First-principles data

compound & system & method & remark & result \\
\hline
amorphous In-Zn-O with In:Zn = 5:1 & In atom (bonded to 6 O at 2.13 to 2.30 Å), defect-free, melt-quenched sample 7 & HSE06 on r2SCAN geometries & such values missed their lab check, which had only other elements; a learned potential made the glass & indium-115 quadrupolar coupling C_Q 163 MHz \\
amorphous In-Ga-O with In:Ga = 1:1 & In atom (bonded to 5 O at 2.04 to 2.27 Å), defect-free, melt-quenched sample 5 & r2SCAN & such values missed their lab check, which had only other elements; a learned potential made the glass; the sign means little, as η is near 1 & indium-115 quadrupolar coupling C_Q -100 MHz; EFG asymmetry parameter η 0.99 \\